Computed values

Calculations on the band of the twist of CH2 bonded to C and N (2 modes per cell) at the reacting site after the step O-H* + SiMe3(NEt2) → O-SiMe2(NEt2)* + CH4 on hydroxylated α-cristobalite SiO2(101) (single silanols, 4.9 OH/nm²) (cell area 1.6 nm²) with r2SCAN+rVV10 (remark: not checked against measurements; the product may have lower forms) yield an I_IR per cell (E ⊥ surface) of 5.4 km/mol.
Calculations on the band of the Si-H stretch of SiH bonded to Ge and two Si (one mode per cell) at the reacting site after the step Ge2H6(g) → Ge2H5* + H* (at the two atoms of one dimer (bare Si and bare Ge)) on otherwise H-covered Si(001)-2×1 (2.4 nm² cell) with DFT (PBEsol) (remark: not checked against measurements; the product may have lower forms; rough, from few k-points) yield an infrared band strength per cell, summed over the two in-plane axes of 6.5 km/mol.
Calculations on the band of the bend of OH bonded to Ga and In (the highest in wavenumber of 3 such; one mode per cell) at the reacting site before the step O-H* + AlMe3 → O-AlMe2* + CH4 on amorphous InGaZnO4 with 6.9 OH per nm² (1.2 nm² cell) with DFT (PBEsol) (remark: not checked against measurements; one small patch, and a learned potential made the glass; rough, from few k-points) yield an infrared band strength per cell, summed over the two in-plane axes of 130 km/mol.